Relaxed structures from a DFT study of the gas-phase protolysis Rh(cod)Cp + HBr → Rh(cod)Br + CpH; cod: 1,5-cyclooctadiene

They can include metastable forms and fragments. Learned potentials proposed many of the starting structures.

A free molecule (1 Br, 8 C, 12 H and 1 Rh atoms, singlet), relaxed in ωB97X-D3(BJ):
22
pbc="F F F"
Rh 1.559 -0.62 -0.641
Br 3.917 -0.186 -0.462
C -0.43 -0.703 -1.383
H -0.348 -1.047 -2.423
C -0.244 -1.664 -0.377
H -0.041 -2.694 -0.705
C -0.711 -1.531 1.06
H -1.8 -1.704 1.133
H -0.231 -2.337 1.637
C -0.325 -0.175 1.673
H -0.189 -0.287 2.759
H -1.132 0.562 1.544
C 0.962 0.371 1.063
H 1.83 0.403 1.731
C 0.992 1.263 -0.045
H 1.872 1.911 -0.124
C -0.222 1.747 -0.811
H 0.144 2.222 -1.735
H -0.739 2.541 -0.241
C -1.183 0.603 -1.173
H -1.946 0.466 -0.392
H -1.735 0.858 -2.09

The products' complex (1 Br, 13 C, 18 H and 1 Rh atoms, singlet), relaxed in ωB97X-D3(BJ):
33
pbc="F F F"
Rh 0.65 0.216 0.247
C -0.178 -1.56 -0.803
H 0.551 -2.361 -0.642
C 0.154 -0.617 -1.765
H 1.132 -0.722 -2.236
C -0.846 0.258 -2.505
H -1.766 -0.324 -2.673
H -0.435 0.469 -3.503
C -1.166 1.6 -1.816
H -2.196 1.918 -2.062
H -0.488 2.369 -2.205
C -1 1.576 -0.313
H -0.716 2.53 0.141
C -1.53 0.594 0.514
H -1.647 0.847 1.571
C -2.378 -0.565 0.008
H -2.905 -0.252 -0.906
H -3.165 -0.783 0.747
C -1.56 -1.837 -0.25
H -2.105 -2.523 -0.925
H -1.437 -2.38 0.7
C 2.882 0.619 1.691
H 3.521 0.44 2.58
C 1.466 1.043 2.06
H 1.204 2.035 2.434
C 0.719 -0.132 2.368
H -0.191 -0.204 2.962
C 1.358 -1.219 1.692
H 1.009 -2.251 1.684
C 2.473 -0.673 0.994
H 3.142 -1.267 0.369
Br 2.066 1.83 -1.178
H 3.38 1.327 1.021

The reactants' complex (1 Br, 13 C, 18 H and 1 Rh atoms, singlet), relaxed in ωB97X-D3(BJ):
33
pbc="F F F"
Rh 0.396 -0.152 0.595
C -0.012 -1.465 -0.992
H 0.687 -2.308 -0.941
C 0.504 -0.256 -1.523
H 1.555 -0.279 -1.835
C -0.363 0.775 -2.245
H -1.169 0.252 -2.785
H 0.244 1.269 -3.018
C -0.938 1.835 -1.29
H -1.933 2.178 -1.63
H -0.292 2.725 -1.303
C -1.021 1.336 0.142
H -0.964 2.122 0.905
C -1.683 0.135 0.507
H -2.072 0.076 1.529
C -2.392 -0.75 -0.515
H -2.744 -0.131 -1.354
H -3.297 -1.181 -0.061
C -1.473 -1.874 -1.011
H -1.767 -2.22 -2.02
H -1.577 -2.744 -0.343
C 1.858 0.827 2.041
H 2.101 1.888 2.037
C 0.76 0.21 2.734
H 0.041 0.731 3.368
C 0.836 -1.207 2.547
H 0.172 -1.953 2.981
C 1.906 -1.449 1.647
H 2.218 -2.423 1.27
C 2.547 -0.196 1.346
H 3.419 -0.064 0.707
Br 2.669 2.637 -1.04
H 1.783 1.657 -0.449
